compound & symmetry & case & method & remark & result \\
\hline
(101̄1) MgPd₆Ga₈ surface & R3̄ & 11.8 Å film & GGA-PBEsol & - & average DOS within approximately ±0.2 eV of the Fermi level 0.305 states/eV per atom \\
ZrTi2Mn & P4/mmm & - & r²SCAN & - & average DOS within approximately ±0.2 eV of the Fermi level 1.072 states/eV per atom; Fermi velocity averaged over the Fermi surface 2.411 10⁵ m/s \\
Ba₂YMoO₆ & Fm3̄m & - & DFT-LDA & - & average DOS within approximately ±0.2 eV of the Fermi level 0.335 states/eV per atom \\
(100) TaB₂ surface & I4₁/amd & 6.4 Å film & r2SCAN+rVV10 & - & average DOS within approximately ±0.2 eV of the Fermi level 0.169 states/eV per atom \\
IrSn₄ & - & (100)-oriented slab, about 13 Å thick, with Ga for the outermost Sn & optB86b-vdW & doubtful & average DOS within approximately ±0.2 eV of the Fermi level 0.548 states/eV per atom \\
(100) V₅Al surface & Cmmm & 8.6 Å film & r2SCAN+D3(BJ)-ATM & - & average DOS within approximately ±0.2 eV of the Fermi level 1.167 states/eV per atom \\
Ag3Cu7 & Pmmm & - & HSE12s & - & average DOS within approximately ±0.2 eV of the Fermi level 0.245 states/eV per atom \\
VTi₃C₃N & R3m & - & r²SCAN & - & average DOS within approximately ±0.2 eV of the Fermi level 0.322 states/eV per atom \\
Hf6Sb2As & - & (10-10) film, about 13 Å thick (on the ordered crystal's own axes), with Ti for the outermost Hf & r²SCAN & - & average DOS within approximately ±0.2 eV of the Fermi level 0.511 states/eV per atom; spin polarisation of the electronic states near the Fermi level -12.46 %; largest atomic spin magnetic moment 1.315 μ_B \\
TiCo & Pnma & (100) surface, 13.0 Å film & r²SCAN & - & average DOS within approximately ±0.2 eV of the Fermi level 0.781 states/eV per atom \\
(100) Ca₅LaN₄ surface & C2/m & 15.2 Å film & DFT-LDA & - & average DOS within approximately ±0.2 eV of the Fermi level 0.347 states/eV per atom \\
ZrSn₂Se₆ & R3̄ & - & DFT-LDA & - & average DOS within approximately ±0.2 eV of the Fermi level 0.229 states/eV per atom \\